DFT results

Experimentally, unstrained Pd2Bi (B8_1, P63/mmc) has a band gap of 0 eV (a metal, no gap). HSEsol predicts that orthorhombic Pd2Bi (#36) (same cell size and shape as Pd2Sb) has a calculated band gap of 0.00 eV. LAK gives HfCo4Al5 (P4/mmm) a density of states within about 0.2 eV of the Fermi level of 0.316 states/eV per atom. DFT-PBEsol gives Fe4Ni (I4/m) an energy of formation of 0.04 eV per atom. DFT-PBEsol predicts that tetragonal MgCd2HgS4 (#121) has a hole mass (harmonic mean over directions) of 0.403 m_e, a shear modulus (Hill average) of 17.05 GPa, a Young's modulus (Hill average) of 46.73 GPa, an elastic constant C11 of 72.18 GPa and an elastic constant C12 of 53.65 GPa. DFT-HSE06 gives cubic IrPb2 (#225) a density of states within about 0.2 eV of the Fermi level of 0.330 states/eV per atom and a mean Fermi velocity of 9.235 10⁵ m/s. GW (G0W0 from HSE06) predicts that monoclinic SnS2O8 (#12) (at p = 3 GPa) has a calculated smallest direct gap of 6.393 eV. r2SCAN-L gives Zr2PdNi3Al2 (P3m1) (remark: doubtful: the average over energy may be far from the value at the Fermi level itself, and can even change the other way) a density of states within about 0.2 eV of the Fermi level of 0.668 states/eV per atom. HISS predicts that M-dysprosium orthoniobate has a net moment of 0.83 μB per atom. DFT-HSE06 gives rhombohedral BeHg6Te7 (#146) a calculated smallest direct gap of 0.461 eV and a hole mass (harmonic mean over directions) of 0.091 m_e. vdW-DF3-opt2 gives tetragonal Ba2Zn7Sn (#115) (same cell size and shape as Ba2Zn7Al) a calculated band gap of 0.00 eV. DFT-r2SCAN predicts that Hf3Ta2NbN6 (P3m1) has a lattice constant a of 3.037 Å, a lattice constant c of 16.59 Å, a density of 13.46 g/cm³ and a mean distance to the nearest neighbour of 2.215 Å. r2SCAN+rVV10 gives triclinic C6H16CoN10O8 (#2) (ε_biax = +2.4% in the (001) plane) a largest spin moment on one atom of 2.680 μB. DFT-PBEsol gives orthorhombic BaNiGe2 (#63) (remark: without LO-TO splitting) a top optical phonon of 228 cm⁻¹. r2SCAN+D3(BJ) predicts that triclinic C6H10Cl4N4Pd (#2) (at p = 1.5 GPa) has a volume of 11.3 Å³ per atom. vdW-DF3-opt2 gives monoclinic Pd8Si2Bi (#12) (remark: doubtful: it includes the strain energy of another functional's geometry) an energy of formation of -0.48 eV per atom. DFT-PBEsol predicts that triclinic Zn2HgSe3 (#1) (same cell size and shape as Zn2HgS3) has a calculated band gap of 0.41 eV. DFT-PBEsol predicts that rhombohedral Cs4CdSc2Cl12 (#166) (applied [11-20]–[1-100] shear of +2.25%) (remark: doubtful) has a hole mass (harmonic mean over directions) of 1.674 m_e. SOGGA gives CaNiGe2 (Cmcm) a volume of 17.7 Å³ per atom. DFT-HSE06 gives rhombohedral Cd2Sn2ZnSe5 (#160) a calculated band gap of 0.00 eV. DFT (LDA) gives orthorhombic BiNO2F6 (#65) (remark: doubtful: it relaxed to a cell whose proportions differ from the given one's by over 8%) a volume of 12.4 Å³ per atom. MACE-MPA-0 (machine-learned potential) predicts that a two-dimensional crystal of ZrSnTeS3 (remark: doubtful: differences from other cells or methods may come from unequal k-meshes, smearings or other settings) has a mean in-plane Young's modulus of the sheet of 44.87 N/m. DFT-HSE06 predicts that hexagonal Fe6AlGe (#187) (FM spin arrangement) has a net moment of 1.98 μB per atom. HSE06+D3 predicts that monoclinic W3Se3S2Te (#8) (applied [100]–[010] shear of +4.5%) has a mean distance to the nearest neighbour of 2.455 Å, a shortest distance from Se to its first shell of neighbours of 2.495 Å and a longest distance from Se to its first shell of neighbours of 2.546 Å. MACE-MPA-0 (machine-learned potential) gives monoclinic Li4CdN2 (#12) a volume of 11.4 Å³ per atom. DFT-HSE06 predicts that trigonal VMo2TaSe8 (#156) has a largest spin moment on one atom of 1.332 μB. PET-MAD-S 1.6 (machine-learned potential) gives orthorhombic La2SbTe (#67) (remark: without LO-TO splitting) a top optical phonon of 135 cm⁻¹. SCAN+rVV10 predicts that MgHg2Te3 (P-3m1) has a density of states within about 0.2 eV of the Fermi level of 0.513 states/eV per atom. PBEsol+D3(BJ) predicts that rhombohedral KLiTlP (#160) has a lowest optical phonon at the zone centre (negative if imaginary) of 90.23 cm⁻¹. MACE-MPA-0 (machine-learned potential) predicts that tetragonal Rh2Pt2Ni3Al7 (#123) has a lowest optical phonon at the zone centre (negative if imaginary) of 43.40 cm⁻¹. PET-OMat-S+D3(BJ) (machine-learned potential) gives Bi2Sb2STe5 (R3m) (-1% uniaxial strain along [11-20]) a volume of 31.3 Å³ per atom. DFT-r2SCAN predicts that monoclinic Sn9Ge3Si8 (#5) (+2% axial strain along [001] at fixed cross-section) has a mean distance to the nearest neighbour of 2.566 Å, a shortest distance from Si to its first shell of neighbours of 2.466 Å and a longest distance from Si to its first shell of neighbours of 2.633 Å. SevenNet-l3i5 (machine-learned potential) gives trigonal Ca3Sc3Sn2TaO14 (#150) a volume of 14.4 Å³ per atom.